Computed values

When CH3OH* → CH3* + OH* over Ru(0001) precovered with 1,3-cyclohexadiene at 1.9 nm⁻² (1.59 nm² cell, chd: 1,3-cyclohexadiene) is calculated with RPBE//rev-vdW-DF2 (remark: not checked against measurements), the reaction energy with each species adsorbed separately is -0.59 eV.
We ran HSE06 on r2SCAN geometries on a Zn atom (bonded to 6 O at 2.08 to 2.41 Å) in amorphous In-Zn mixed oxide with a molar In-to-Zn ratio of 1:3 (pristine structure from quench run 5) (remark: such values missed their lab check; a learned potential made the glass) and found that its C_Q (e²qQ/h) of ⁶⁷Zn is 13.0 MHz.
When the reaction NH2* + H2S → SH* + NH3 (surface group's replacement) on amorphous Si3N4 with 4.3 NH2 and 4.3 NH per nm² (1.16 nm² cell) is calculated with r2SCAN+rVV10 (remark: its edge-sharing tetrahedra may be unusually reactive; one patch of a glass that a learned potential made), the zero-point vibrational energy (ZPVE) correction to the energy of reaction, from separated reactants to separated products is 0.05 eV.
When the F-43m InP host with lead incorporated at 3.12% of the indium lattice positions (6.1×10²⁰ cm⁻³) (periodic impurity array (q = 0), undoped r2SCAN+rVV10 latt. params., w/o SOC) is calculated with TASK on r2SCAN geometries (remark: not checked against measurements; the conduction band edge is ill-defined), the change in energy on doping of the lowest minority-spin level arising from the splitting of the conduction band edge is -0.576 eV, the spectral weight (SW) of the lowest-energy minority-spin level arising from CBM splitting is 27 %, the doping-induced conduction-band-edge shift ΔEc for the second-lowest split component (minority spin) is 0.109 eV and the minority-spin spectral weight of the second-lowest level of the split conduction band edge is 69 %.
We ran harmonic transition-state theory on r2SCAN+rVV10//rev-vdW-DF2 on conversion of surface-bound cyclo[C(CHCH3)CHCHCHCH] to cyclo[C(CHCH2)CHCHCHCH] by O adatoms, with OH* as co-product, on Rh(100) (remark: the same calculation in rev-vdW-DF2 missed its lab check on barriers; a lower path, on which other bonds change too, may exist) and found that its log10 of the forward reaction rate per site in s⁻¹ at unit coverages and 200 °C is 1.8, its log10 of the forward reaction rate per site in s⁻¹ at unit coverages and 300 °C is 3.6, its log10 of the forward reaction rate per site in s⁻¹ at unit coverages and 400 °C is 4.9 and its log10 of the reverse rate constant in s⁻¹ at 300 °C, per site at unit coverages is 0.6.
We ran harmonic transition-state theory on optB88-vdW//rev-vdW-DF2 on formation of cyclo[C(CH3)CH2CH2CH2CH2]* and H* from cyclo[CH(CH3)CH2CH2CH2CH2]* on the HfN(100) facet with Hf/N termination (remark: the same calculation in rev-vdW-DF2 missed its lab check on barriers) and found that its log10 k_fwd (s⁻¹) at 200 °C is -3.4, its log10 k_fwd (s⁻¹) at 300 °C is -0.7, its log10 k_fwd (s⁻¹) at 400 °C is 1.2, its log10 of the reverse rate constant in s⁻¹ at 300 °C, per site at unit coverages is -3.8 and its reactive sticking coefficient at 300 °C (log10) is -11.0.
When interstitial H in non-crystalline In-Si oxide of metal ratio In:Si = 5:1 (155-atom model no. 2) is calculated with HSE06 (relaxed in HSE06) + transition-state theory with r2SCAN prefactors (remark: a learned potential made the glass; the activation energy is too high, to judge by measurements on In-Ga-Zn oxides), the Ea of defect diffusion in charge state +1, 100–400 °C is 1.26 eV and the Arrhenius pre-exponential of the diffusivity as log10(D0 in cm²/s), q = +1, T = 100–400 °C is -1.4.
We ran LDA on Ca5Ti4O13 (Cmc21) (remark: the same calculation in r2SCAN+rVV10 missed its lab check; functionals disagree over twofold along one direction; the cell is polar, so this may be a frozen ferroelectric's response) and found that its static k value (at 0 K) is 99.4.
When O-site N near the a-SiO2/a-InGaZnO4 interface (mixed Ga/In/Zn coordination (1/1/1), 2.5 Å inside a-InGaZnO4 from interface 1) is calculated with HSE06 (remark: one site in one model; a metastable level; the glass itself may hold the carrier; a nearby site is lower; a lower state of another sort isn't counted; includes a wider rearrangement of the stack; not converged with the cell's size; an unsure charge correction; this method missed its lab check; includes rebonding), the mass-weighted atomic displacement on charge capture or emission, ΔQ (+4/+3) is 27.8 amu^½ Å.
We ran RPBE ΔSCF on r2SCAN+rVV10 geometries on a C atom (bonded to 3 H and N, and to Ru of the surface; one of 4 alike) of intact adsorbed Ta(NMe2)5 on clean RuAl(110) surface (surface coverage 1.00 nm⁻²) (remark: not checked against measurements; at best metastable, as a reacted form is lower) and found that its C 1s XPS chemical shift vs. C bonded to 3 H and N in gas-phase Ta[N(CH3)2]5 (adsorbate-free surface work function added) is -0.96 eV.
When B on C's site at the Si core of the Lomer edge dislocation in SiC (F-43m) (Burgers vector 1/2⟨110⟩, line along ⟨110⟩, glide plane (001), core structure: 5/7 ring, one defect per 12.3 Å of line) is calculated with r2SCAN (remark: the crystal between the cell's cores is strongly sheared), the distance between B and its closest neighboring atom at the core, charge -1 is 1.99 Å, the Löwdin charge on B at the dislocation core in charge state -1 is -0.94 e, the distance r from the core center, most stable site, charge state -1 is 1.2 Å and the Voronoi excess volume, before segregation, of its most favourable core site at charge -1 is 32.7 %.
We ran r2SCAN+rVV10 on the reaction Si-C + H2S → Si-SH + H-C of one molecule with one Si-C bond in amorphous Si42C10O64 cell representing H-free SiOC with 9 at.% C (in the product, for one typical 1.89 Å Si–C bond, with the attacked Si bonded to 2 O and 2 C and the leaving C to 4 Si at 82°, 112° and 120° to the bond) (remark: the glass is a bond-switching model) and found that its Bader charge on Si at the site of attack is 2.91 e, its leaving C Bader charge is -2.08 e, its Bader charge q of the S from the incoming molecule is -0.59 e and its AIM charge on the hydrogen atom being transferred is 0.00 e.